With optB88-vdW, we obtain for CdIr$_{2}$Mo (#123) a density of electronic states g(E) within roughly 0.2 eV on either side of the Fermi level of 0.565 states/eV per atom and an average Fermi velocity of 5.925 10⁵ m/s.
With DFT (r2SCAN), we obtain for ordered Hf$_{2.5}$Ti$_{0.5}$Rh$_{2}$ (#123) a density of electronic states g(E) within roughly 0.2 eV on either side of the Fermi level of 0.767 states/eV per atom.
With OFR2, we obtain for PbPt$_{7}$ (#225) a density of electronic states g(E) within roughly 0.2 eV on either side of the Fermi level of 1.140 states/eV per atom.
With DFT-PBEsol, we obtain for KSe$_{6}$U$_{2}$ (#71) a density of electronic states g(E) within roughly 0.2 eV on either side of the Fermi level of 1.478 states/eV per atom, a DOS spin polarization near E$_{F}$ of 91.98 % and a largest atomic spin magnetic moment of 1.696 Bohr magnetons.
With PBEsol+D3(BJ), we obtain for A7 P (#166) a density of electronic states g(E) within roughly 0.2 eV on either side of the Fermi level of 0.188 states/eV per atom and an average Fermi velocity of 6.427 10⁵ m/s.
With LDA+SOC, we obtain for Fe$_{2}$P$_{2}$U (#129) a density of electronic states g(E) within roughly 0.2 eV on either side of the Fermi level of 1.234 states/eV per atom, a largest atomic spin magnetic moment of 0.054 Bohr magnetons and a magnitude of the largest atomic orbital magnetic moment of 0.071 Bohr magnetons.
Calculations on B$_{2}$TiV (#38) with DFT-PBEsol yield a density of electronic states g(E) within roughly 0.2 eV on either side of the Fermi level of 0.467 states/eV per atom and an average Fermi velocity of 3.678 10⁵ m/s.
Calculations on Cr3CP (Cmcm) with DFT-PBEsol yield a density of electronic states g(E) within roughly 0.2 eV on either side of the Fermi level of 1.016 states/eV per atom, a DOS spin polarization near E$_{F}$ of -6.23 % and a largest atomic spin magnetic moment of 0.322 Bohr magnetons.
With DFT-PBEsol, we obtain for AgCo$_{4}$ (#87) (biaxially strained by -1.5% in the (001) plane) a density of electronic states g(E) within roughly 0.2 eV on either side of the Fermi level of 0.961 states/eV per atom, a DOS spin polarization near E$_{F}$ of -67.67 %, a largest atomic spin magnetic moment of 1.640 Bohr magnetons, a MCA energy (positive for easy-axis anisotropy) of 0.045 meV atom⁻¹, a MCA energy density (+ easy axis, − easy plane) of 0.626 MJ/m³ and an orbital part of the moment on the most strongly magnetic element of 0.080 Bohr magnetons.
Calculations on Cu$_{3}$IrTa$_{4}$ (#47) with SG4 yield a density of electronic states g(E) within roughly 0.2 eV on either side of the Fermi level of 0.744 states/eV per atom.
Experiment gives NiO (Fm-3m) an ordered moment of 1.77 μB (for Ni). Calculations on NiO (#221) with WC (remark: not the ground state) yield a density of electronic states g(E) within roughly 0.2 eV on either side of the Fermi level of 1.352 states/eV per atom, an average Fermi velocity of 1.958 10⁵ m/s, a DOS spin polarization near E$_{F}$ of -41.75 % and a largest atomic spin magnetic moment of 1.354 Bohr magnetons.
With BLYP, we obtain for Mn2Fe3Co5 (P4/mmm) a density of electronic states g(E) within roughly 0.2 eV on either side of the Fermi level of 1.388 states/eV per atom, a DOS spin polarization near E$_{F}$ of 25.78 % and a largest atomic spin magnetic moment of 2.010 Bohr magnetons.
Calculations on AsS2 (P63/mmc) with HSE06+D3(BJ) (remark: doubtful: it relaxed to a cell whose proportions differ from the given one's by over 8%) yield a density of electronic states g(E) within roughly 0.2 eV on either side of the Fermi level of 0.326 states/eV per atom and an E − E(C2/m) of 446.2 meV atom⁻¹.
Calculations on NpOSe (P4/nmm) (+2.4% uniaxial strain along [100]) with optB88-vdW+U (remark: doubtful: the cells may be in different spin or electronic states, so their differences needn't come from the stated change) yield a density of electronic states g(E) within roughly 0.2 eV on either side of the Fermi level of 0.051 states/eV per atom, a DOS spin polarization near E$_{F}$ of 63.35 % and a largest atomic spin magnetic moment of 3.155 Bohr magnetons.
With OFR2, we obtain for ordered Ti$_{0.75}$Hf$_{0.25}$C (#65) a density of electronic states g(E) within roughly 0.2 eV on either side of the Fermi level of 0.143 states/eV per atom.
Calculations on S$_{2}$Se$_{4}$Ta$_{2}$W (#156) with rev-vdW-DF2 yield a density of electronic states g(E) within roughly 0.2 eV on either side of the Fermi level of 0.561 states/eV per atom.